Computed values

InSn in Cmme, no. 67
functional: PBE
distance from indium to the furthest atom in its first coordination sphere: 3.531 angstrom

InGa₃Se₄ in Cm, no. 8, +2.25% uniaxial strain along [100]
functional: PBE+D3(BJ)
distance from indium to the furthest atom in its first coordination sphere: 2.634 angstrom
⟨ε_⊥⟩: -0.253 %

Ni₂InBi in Pmn2₁, no. 31, +4.5% biaxial strain in the (010) plane
functional: PBE
remark: doubtful
distance from indium to the furthest atom in its first coordination sphere: 2.913 angstrom

InGaO3 in Cm, -2.4% biaxial strain in the (010) plane
functional: PBEsol
distance from indium to the furthest atom in its first coordination sphere: 2.191 angstrom
strain along the (010) plane normal: 1.687 %

In₃Ga in Cmmm, no. 65, at 3 GPa
functional: PBEsol
distance from indium to the furthest atom in its first coordination sphere: 3.303 angstrom
volume change: -5.328 %

InTl₂GaSe₄ in P2/m, no. 10, +1.5% biaxial strain in the (001) plane
functional: PBEsol
distance from indium to the furthest atom in its first coordination sphere: 2.778 angstrom
strain along the (001) plane normal: -1.129 %

InGaPAs in Cm, -1.5% biaxial strain in the (001) plane
functional: PBE
distance from indium to the furthest atom in its first coordination sphere: 2.667 angstrom
strain along the (001) plane normal: 1.168 %

InGa₃Al₂N₆ in Cm, no. 8, -2% uniaxial strain along [100]
functional: PBEsol
distance from indium to the furthest atom in its first coordination sphere: 2.121 angstrom
⟨ε_⊥⟩: 0.547 %

InTaO₄ in Cmmm, no. 65, -1% biaxial strain in the (100) plane
functional: PBE
distance from indium to the furthest atom in its first coordination sphere: 2.236 angstrom
strain along the (100) plane normal: 0.389 %

Pt₃In₃Sn₂ in Pmm2, no. 25, +0.5% biaxial strain in the (100) plane
functional: PBE
remark: doubtful: the k-mesh, or the interpolation on it, may be too coarse
distance from indium to the furthest atom in its first coordination sphere: 3.217 angstrom
strain along the (100) plane normal: -0.464 %

In₂GaSe₂S in Cm, no. 8, +0.8% biaxial strain in the (100) plane
functional: PBE+D3(BJ)
distance from indium to the furthest atom in its first coordination sphere: 2.768 angstrom
strain along the (100) plane normal: -0.512 %

InAlSb₂ in Pmn2₁, no. 31, -1.5% biaxial strain in the (100) plane
functional: PBEsol
distance from indium to the furthest atom in its first coordination sphere: 2.800 angstrom
strain along the (100) plane normal: 1.175 %

Ag₄Cu₃In₃ in Amm2, no. 38, at 20 GPa
functional: PBEsol
distance from indium to the furthest atom in its first coordination sphere: 2.837 angstrom
volume change: -14.52 %

Au₄CuIn₂Sn in Pmm2, no. 25, at 16 GPa
functional: r²SCAN
distance from indium to the furthest atom in its first coordination sphere: 3.714 angstrom
volume change: -13.02 %

Au₁₀InBi in C2, no. 5, -1% biaxial strain in the (100) plane
functional: PBEsol
distance from indium to the furthest atom in its first coordination sphere: 2.988 angstrom
strain along the (100) plane normal: 1.250 %

YSc3In2N6 in Cm, -0.75% uniaxial strain along [100]
functional: PBE
distance from indium to the furthest atom in its first coordination sphere: 2.429 angstrom
⟨ε_⊥⟩: 0.212 %

Au3InSb in P2/m
functional: PBEsol
remark: doubtful
distance from indium to the furthest atom in its first coordination sphere: 3.511 angstrom

In₅Al₃P₇As in Cm, no. 8, +3% biaxial strain in the (001) plane
functional: PBEsol
distance from indium to the furthest atom in its first coordination sphere: 2.621 angstrom
strain along the (001) plane normal: -3.416 %

ScInN₂ in Cm, no. 8, -1.5% uniaxial strain along [010]
functional: PBE
distance from indium to the furthest atom in its first coordination sphere: 2.374 angstrom
⟨ε_⊥⟩: 0.354 %

AuIn₂Sb₂ in P1̄, no. 2, +0.75% biaxial strain in the (001) plane
functional: PBEsol
distance from indium to the furthest atom in its first coordination sphere: 3.693 angstrom
strain along the (001) plane normal: -0.588 %

In₇P₃Sb₄ in Imm2, no. 44
functional: PBE
distance from indium to the furthest atom in its first coordination sphere: 2.833 angstrom

Al₅In₃P₂As₂Sb₄ in Cm, no. 8, +1.6% biaxial strain in the (010) plane
functional: PBEsol
distance from indium to the furthest atom in its first coordination sphere: 2.784 angstrom
strain along the (010) plane normal: -1.022 %

Sc₅InN₆ in C2/m, no. 12, +1.6% biaxial strain in the (001) plane
functional: PBE
distance from indium to the furthest atom in its first coordination sphere: 2.374 angstrom
strain along the (001) plane normal: -1.036 %

In₃GaAl₂Sb₆ in Cm, no. 8, -2.4% uniaxial strain along [100]
functional: PBEsol
distance from indium to the furthest atom in its first coordination sphere: 2.794 angstrom
⟨ε_⊥⟩: 0.620 %